compound & space group & method & remark & net spin moment [μB/atom] \\
\hline
CaZrAl4 & R-3m & r2SCAN & - & 0.00 \\
Ca2Ni2H3 & R-3m & r2SCAN & the magnetic order is undecided & 0.02 \\
BaCaNi4P4 & P4/mmm & r2SCAN & - & 0.00 \\
CaRu2As2 & I4/mmm & PBEsol & - & 0.00 \\